Computed values

* Mg2Hf2Ti (I4/mmm), (110) surface, 4.2 Å film: HSE06 hybrid DFT work function 3.56 eV
* FeNiZn2 (P4mm, no. 99): DFT (PBEsol) density of states within about 0.4 eV of the Fermi level 0.558 states/eV per atom, spin polarisation near the Fermi level -15.10 %, largest spin moment on one atom 2.354 μB
* Ta4Ru (I4/m), (110) surface, 10.2 Å film: r2SCAN meta-GGA density of states within about 0.2 eV of the Fermi level 0.995 states/eV per atom
* BaCrS3 (P6_3/mmc, no. 194), Yb at the Ba position (YbBa), 16.7% Yb: optB86b-vdW+SOC (remark: 4f moments left out) density of states within about 0.4 eV of the Fermi level 0.553 states/eV per atom, net spin moment of the cell 11.55 μB, largest spin moment on one atom 1.890 μB, largest orbital moment on one atom, in size 0.026 μB